Simulation summary

[PBEsol] MnIr3Al2 [P-3m1], +−+− spin arrangement: maximum atom-resolved spin moment = 3.474 μ_B, energy relative to the ferromagnetically initialized state = 51.10 meV per Mn atom, density of states within about 0.4 eV of the Fermi energy = 0.392 states/eV per atom